{"formula": "bilayer of GaSe-type GaInS2 (S-In-Ga-S from the bottom) on SnSe2 with its upper layer shifted 5/12 of the cell's long diagonal from AbC CbbC stacking", "case": "planes lettered upward from the bottom, anions in caps, common lattice by strain, AbC AccA at slide fraction 1/3", "xc": "r2SCAN+rVV10", "remark": "not checked against measurements", "energy relative to AbC AccA stacking [meV per unit cell]": 8.52, "vertical distance between the nearest atomic planes of adjacent layers [angstrom]": 3.203, "electrostatic potential difference (vacuum above minus vacuum below) [mV]": 328.6}
{"formula": "AlN(10-10) surface with every topmost Al capped by one OH and every topmost N by one H", "case": "N atom (in C8H25HfN4; bonded to H, 2 C and Hf) of reacted Hf(NMe2)4 (split into C6H18HfN3 (on O) and C2H7N (with H from the slab, with no bond to the surface)), coverage = 1.08/nm2", "xc": "PBEsol ΔSCF on r2SCAN+rVV10 geometries", "remark": "its lab check passed, but had no case like this; the surface is metastable, as it has a lower form; other products may be lower", "N 1s binding energy (referenced to the vacuum level of the adsorbate-free surface, calibrated to one measured line) [eV]": 404.18, "nitrogen 1s core-electron binding energy shift (ΔCEBE) from the same level in the substrate [eV]": 2.31}
{"formula": "amorphous Ga-Zn mixed oxide with a molar Ga-to-Zn ratio of 1:2", "case": "O atom (bonded to 2 Ga and 1 Zn; to 2 Ga and 2 Zn without the defect; 3.00 Å from the defect) at interstitial H (charge -1; as H on metal; nearest metals Zn at 1.6 Å, Zn at 2.0 Å, Zn at 2.4 Å, Ga at 2.5 Å and Ga at 2.9 Å)", "xc": "LAK on r2SCAN geometries", "remark": "such values missed their lab check; a learned potential made the glass; usually not the lowest form at this charge; includes a lasting rearrangement of the glass", "electric quadrupole coupling constant C_Q of the O-17 nucleus [MHz]": 4.71}
{"formula": "alpha-Al2O3", "case": "Ge-on-Al substitution next to a C-on-O substitution, charge-state-specific ground-state geometry", "xc": "r2SCAN", "remark": "not checked against measurements", "defect relaxation volume for q = 0 [Å3]": 7.0}
{"formula": "orthorhombic Si1 Ti1", "sg": "Pnma", "case": "Ca-on-Si substitution", "xc": "r2SCAN", "remark": "not checked against measurements", "dissolution energy of Ca with elemental bulk Ca and Si as reference states [eV]": 5.11}
{"formula": "reaction Ti(N(CH3)2)2Cl2* → Ti(N(CH3)2)2Cl* + Cl* on Al-terminated Al3Ti(110) precovered with 2.9 N(CH3)2 per nm²", "case": "A = 1.4 nm²", "xc": "harmonic transition-state theory on r2SCAN+rVV10//rev-vdW-DF2", "remark": "the same calculation in rev-vdW-DF2 missed its lab check on clean surfaces' barriers; the barrier may be too high, as the path starts above the reactants' lowest state; may include the slab's own magnetism; the program warned about an electronic state; the layer rearranges into a higher form than its reference, and a lower one may exist; may be too fast, as any rise to the separated fragments isn't counted", "log10 of the reactive uptake coefficient at 300 °C, excluding site blocking by the layer": -8.3}
{"formula": "Re diffusion along the Σ7 (21-30)[0001] symmetric tilt grain boundary in hcp Ru", "xc": "PBEsol", "remark": "the same calculation in r2SCAN missed its lab check", "E_a along [0001], with any defect formation energy included [eV]": 2.64, "E_a along [4-510], with any defect formation energy included [eV]": 3.81}
{"formula": "HfZrO4", "sg": "Pc", "case": "Al on Zr's site next to W on Hf's site, polar orthorhombic phase, Hf and Zr in alternate (001) planes, charge -3, spin 1, about C1 symmetry, nucleus: Zr with 7 O at 2.06 to 2.45 Å and 1 W at 2.77 Å, 2.77 Å from the atom with the most spin", "xc": "DD-PBE0 on HSE06 geometries", "remark": "hardly checked against measurements for such a metal; the isotropic part is numerically unsure by about 3 MHz; the isotropic part lacks core polarization", "a_iso(⁹¹Zr) [MHz]": 4.06}
{"formula": "initially clean (100) surface of VN after 3.0 N per nm² have each been replaced by 3 Cl", "case": "removal of one surface atom as VCl4(g), cell area 0.67 nm²", "xc": "RPBE//r2SCAN+rVV10", "remark": "not checked against measurements; a rebuilt layer, which a real surface needn't reach; an upper bound; its electronic state is in doubt", "energy cost of removal at the easiest site found, with any ligands abstracted from the surface [eV]": 0.16}
{"formula": "Mo(211) slab, initially bare, with S surface coverage of 8.3 atoms per square nanometre", "case": "cell area 0.97 nm²", "xc": "r2SCAN+rVV10", "remark": "a rebuilt layer, which a real surface needn't reach; r2SCAN+rVV10's magnetism here may be an artefact", "back bonds broken per computational cell": 4}
{"formula": "reaction NH* + O* → OH* + N* on Al/Cu-terminated η2-CuAl(001) (axes b < c < a)", "xc": "r2SCAN+rVV10//rev-vdW-DF2", "remark": "the same calculation in rev-vdW-DF2 missed its lab check", "E_a relative to separately adsorbed reactants [eV]": 1.24}
{"formula": "TS geometry for migration of atomic fluorine into W(100)", "case": "1.2 fluorine atoms nm⁻², on the path linking the energetically preferred surface and subsurface (to 2.15 Å depth) positions", "xc": "rev-vdW-DF2", "height of F relative to the top atomic plane of the clean surface [angstrom]": -2.36, "nearest F–W separation [angstrom]": 2.07, "Bader net atomic charge Q(F) [e]": -0.82}